orthorhombic Y2GaS (space group No. 63) was studied in r2SCAN, where its average Bader charge of Y equals 1.63 e, its average Bader charge of Ga equals -1.58 e and its average Bader charge of S equals -1.68 e.

Within r2SCAN, tetragonal SrCa2F6 (space group No. 139) is found to have an average Bader charge of Sr of 1.71 e, an average Bader charge of Ca of 1.70 e and an average Bader charge of F of -0.85 e.

Ca4Ag2ZnGa (space group R-3m) was studied in r2SCAN, where its average Bader charge of Ca equals 1.32 e, its average Bader charge of Ag equals -1.33 e, its average Bader charge of Zn equals -1.09 e and its average Bader charge of Ga equals -1.53 e.

trigonal Y2ScN3 (space group No. 164) was studied in r2SCAN, where its average Bader charge of Y equals 1.95 e, its average Bader charge of Sc equals 1.90 e and its average Bader charge of N equals -1.94 e.